First-principles data

Mn-substituted 3C-SiC (F-43m) at a doping level of 1.5×10²¹ atoms/cm³ (3.12% of C lattice positions), periodic array of neutral dopants, at the undoped r2SCAN lattice, site symmetry m, no spin-orbit coupling; LAK on r2SCAN geometries (remark: not checked against measurements; another form is close in energy, and other methods may prefer it; the valence band edge is ill-defined); calculated lowest majority-spin in-gap impurity band centre, E − E_VBM: 0.07 eV; calculated lower edge of the lowest majority-spin in-gap impurity band relative to the VBM: -0.01 eV; calculated majority-spin lowest impurity band in the gap, top above the valence band maximum: 0.20 eV; fractional occupation of the lowest-energy majority-spin impurity band in the gap: 100 %; Mn contribution to the lowest impurity band within the band gap, majority-spin channel: 51 %; Mn-neighbor fraction of the lowest majority-spin IB in the gap: 10 %